Computed values

[r²SCAN+rVV10] RbCd3Br7 in C2/m: minimum Cd–Br interatomic distance = 2.66 Å, minimum Rb–Br interatomic distance = 3.42 Å
[r2SCAN] skutterudite IrP3: nearest-neighbour spacing d(P–P) = 2.24 Å, minimum Ir–P interatomic distance = 2.35 Å